Formula, Symmetry, Case, Method, Remark, Result
orthorhombic ZnSiN2, -, "silicon-site indium (In_Si), substitution level 1/8", r2SCAN+rVV10, -, substitution energy 6.02 eV
hexagonal TaNb2MoS8, P-6m2, "tantalum-site antimony (Sb_Ta), substitution level 1/4", PET-OMat-S (machine-learned potential), doubtful: it includes the strain energy of another functional's geometry, substitution energy 4.79 eV
monoclinic La3In2Ga2(010), C2/m, 8.3 Å slab, optB88-vdW, -, calculated band gap 0.00 eV
rhombohedral BaMg2Au(11-20), R3m, 4.8 Å slab, HISS, -, work function 2.55 eV
triclinic Ag2HPS4, P1, "phosphorus-site arsenic (As_P), substitution level 1/4", B3LYP, -, calculated widest gap near the Fermi level 2.736 eV; calculated gap between filled and empty levels 2.736 eV
tetragonal Rb2GeCl4Br2, I4/mmm, "neutral vacancy on the chlorine sublattice (V_Cl), 36-atom supercell, referenced to the pure elements", MACE-MPA-0 (machine-learned potential), -, defect formation energy 1.28 eV
triclinic La6IrP2Se3, P-1, -, SG4, -, density of states within about 0.4 eV of the Fermi level 0.498 states/eV per atom
orthorhombic LaAl4, Immm, "lanthanum-site yttrium (Y_La), substitution level 1/5", HSE12s, -, density of states within about 0.4 eV of the Fermi level 0.425 states/eV per atom
tetragonal BaAgTeF, P4/nmm, "silver-site cadmium (Cd_Ag), with 25% cadmium", SOGGA, -, calculated widest gap near the Fermi level 1.278 eV; calculated gap between filled and empty levels 0.000 eV
rhombohedral Sr3V2O8, R-3m, "vanadium-site hafnium (Hf_V), substitution level 1/4", DFT-PBEsol, -, substitution energy 2.13 eV
InAl3PAs3, Pmm2, "Zn substituting for In, 1 in 4", DFT-r2SCAN, "doubtful: the moment doesn't fit the electron count, so bands are partly filled on this k-mesh", calculated widest gap near the Fermi level 1.463 eV; calculated gap between filled and empty levels 0.000 eV
rhombohedral TlAsTe2, R3m, -, r2SCAN+rVV10, -, hole mass (harmonic mean over directions) 0.364 m_e